the reaction WO2Cl2(g) + 3/2 N2H4(g) → W(s) + 3/2 N2(g) + 2 HCl(g) + 2 H2O(g) was studied in ωB97M-V with measured sublimation enthalpies (remark: this method missed its lab check), where its reaction enthalpy at 298 K equals -1.38 eV.
Within CCSD(T) with measured sublimation enthalpies, the reaction Ir(hfac)(CO)2(g) + 25/2 H2(g) → Ir(s) + 2 CO2(g) + 5 CH4(g) + 6 HF(g) (hfac: hexafluoroacetylacetonate) is found to have a reaction enthalpy at 298 K of -9.41 eV.
the reaction Pt(CH3)3Cp(g) + 8 HCOOH(g) → Pt(s) + 16 CO(g) + 15 H2(g) was studied in ωB97M(2) with measured sublimation enthalpies (remark: the same calculation in ωB97M-V missed its lab check), where its reaction enthalpy at 298 K equals 11.12 eV.
the reaction MoO2Cl2(g) + 4 CH3OH(g) → Mo(s) + 4 CO(g) + 5 H2(g) + 2 HCl(g) + 2 H2O(g) was studied in ωB97M(2) with measured sublimation enthalpies (remark: the same calculation in ωB97M-V missed its lab check), where its reaction enthalpy at 298 K equals 3.73 eV.